crystal & case & theory & remark & Ir 4f7/2 XPS peak position on a Fermi-referenced binding-energy scale calibrated with one measured line [eV] & E$_B$(Ir 4f7/2) − E$_B$(substrate Ir 4f7/2) [eV] \\
\hline
Ir(111) with one fcc-bound O atom per four top-layer Ir atoms (2×2 periodicity) & surface Ir atom (bonded to 9 Ir, and to S of the adsorbate; 1.1 Å below the adsorbate-free surface's top heavy atom) beside intact adsorbed EtSH, coverage = 0.98/nm2 & PBEsol ΔSCF on r2SCAN+rVV10 geometries & its lab check passed, but had no case like this & 60.52 & -0.29 \\